Simulation summary

According to HSE06 on r2SCAN geometries, a Ga atom (bonded to 4 O at 1.83 to 1.86 Å) (the 2nd highest in coupling of 3 such) in amorphous In-Ga-Zn oxide (In:Ga:Zn = 2:3:1) (defect-free, quenched sample 7) (remark: such values missed their lab check; a learned potential made the glass) has a quadrupole coupling C_Q of ⁷¹Ga of 12.3 MHz.
According to r²SCAN, a Ga atom (bonded to 5 O at 1.89 to 2.01 Å) in amorphous oxide of Ga and Zn in the atomic ratio 5:1 (defect-free, quenched sample 8) (remark: such values missed their lab check; a learned potential made the glass; the sign means little, as η is near 1) has a quadrupole coupling C_Q of ⁷¹Ga of 12.2 MHz and a field-gradient asymmetry η of 0.91.
At the LAK on r2SCAN geometries level, a Ga atom (bonded to 5 O; 3.43 Å from the defect) at an O vacancy holding one H (charge +1; as H on metal; the missing O was bonded to 3 Ga; nearest metals Ga at 1.7 Å, Ga at 2.1 Å, Ga at 2.2 Å, Ga at 3.4 Å and Ga at 3.6 Å) in amorphous oxide of In and Ga in the atomic ratio 1:5 (remark: such values missed their lab check; a learned potential made the glass; the structure isn't a minimum in HSE06; the sign means little, as η is near 1) shows a quadrupole coupling C_Q of ⁷¹Ga of -18.6 MHz.
According to LAK on r2SCAN geometries, a Ga atom (bonded to 4 O; 3.00 Å from the defect) at an O vacancy (charge +2; the missing O was bonded to 1 In and 2 Ga; nearest metals Ga at 2.1 Å, In at 2.1 Å, Ga at 2.6 Å, Ga at 3.0 Å and In at 3.5 Å) in amorphous phase of In-Ga-Zn-O with 1:4:1 cation stoichiometry (remark: such values missed their lab check; a learned potential made the glass) has a quadrupole coupling C_Q of ⁷¹Ga of 22.9 MHz.